transition-state theory with Eckart tunneling on r2SCAN-D4//ωB97X-D3(BJ) run on gas-phase reaction Zr(N(CH3)2)4 + cyclo[NHSiH2NHSiH2] → Zr(cyclo[NSiH2NHSiH2])(N(CH3)2)3 + HN(CH3)2, second reactant: a molecular model of a silazane ring of two Si; surface modeled: silicon nitride (remark: not checked against measurements; a structure keeps a stray imaginary mode; overstated, as the saddle lies below the reactants) finished: log10 of the rate constant in cm³ molecule⁻¹ s⁻¹ (100 °C, high-pressure limit) = -15.1, log10 of the rate constant in cm³ molecule⁻¹ s⁻¹ (200 °C, high-pressure limit) = -15.2, log10 of the rate constant in cm³ molecule⁻¹ s⁻¹ (300 °C, high-pressure limit) = -15.2, log10 of the rate constant in cm³ molecule⁻¹ s⁻¹ (400 °C, high-pressure limit) = -15.2